DFT results

Q: What does WC give for LaAg$_3$Al$_2$ (space group #191)?
A: The density of states N(E) averaged over approximately E$_F$ ± 0.4 eV is 0.579 states/eV per atom.

Q: What does DFT (PBEsol) give for neutral antisite scandium on the gallium sublattice ($\mathrm{Sc_{Ga}}$) in Sc$_2$Rh$_4$ZnGa (space group #123) (32-site supercell, all Δμ = 0 relative to the elemental phases)?
A: The defect formation enthalpy ΔH$_f$ is 0.02 eV.

Q: What does DFT (r2SCAN) give for the (10$\bar{1}$1) D019 WIr$_3$ surface (film 12.9 angstroms in thickness)?
A: The work function φ is 4.88 eV.

Task: estimate the vdW-DF-C09 result for a film, in (11$\bar{2}$0) orientation, of IrRhZn$_4$Si$_2$ (thickness of about 8 Å, with substitution of the outermost Ir by Co).
Answer: density of states N(E) averaged over approximately E$_F$ ± 0.2 eV 0.358 states/eV per atom

Task: estimate the DFT (PBEsol) result for a gold substitutional on tungsten ($\mathrm{Au_{W}}$) in WV$_2$O$_6$ (space group #136) (sublattice concentration 1/4).
Answer: substitution energy E$_{sub}$ 5.20 eV

Q: What does DFT (r2SCAN) give for Cl substituting for S in Zn4SSe3 (space group P-43m) (1 in 4)?
A: The a-axis lattice constant is 5.645 Å, the mean dopant-site bond length (CN = 4) is 2.613 Å and the ΔV$_{atom}$/V$_{atom}$ is 2.666 %.

Task: estimate the SevenNet-l3i5+D3(BJ) (machine-learned potential) result for SiGeS$_2$Se$_2$ (space group #4).
Answer: formation enthalpy -0.44 eV/atom

Task: estimate the DFT (r2SCAN) result for the (100) Ge$_2$Si surface (space group #4) (11.7 Å layer with hydrogen surface passivation).
Answer: IP 5.11 eV

Q: What does DFT (PBEsol) give for Si substituting for Ga in TaPt9Ga2 (space group P4/mmm) (1 in 8)?
A: The density of states N(E) averaged over approximately E$_F$ ± 0.4 eV is 0.393 states/eV per atom.

Task: estimate the r²SCAN+D4 result for the neutral arsenic self-interstitial ($\mathrm{As_{i}}$) in In$_7$GaAs$_5$Sb$_3$ (space group #160) (supercell size: 48 atoms) (remark: doubtful).
Answer: net magnetic moment of the simulation cell (spin only) 0.108 μ_B and maximum local spin moment 0.034 μ_B

Q: What does HISS+SOC give for a 2D sheet of W$_3$Mo$_2$S$_7$Se$_3$ (space group #8) (1-layer)?
A: The electron effective mass is 0.33 m₀.

Task: estimate the DFT (r2SCAN) result for HfZrCo2Ni2Zn2 (space group P-4m2).
Answer: crystallographic density D$_x$ 9.777 g/cm3, mean NN distance 2.594 Å, average distance from Zr to its 8 nearest neighbors 2.606 Å and average distance from Hf to its 8 nearest neighbors 2.590 Å